DFT results

* NbPt₂ in I4/mmm, (110) surface, slab thickness = 7.2 Å: r²SCAN+rVV10+SOC calculated band gap Eg 0.00 eV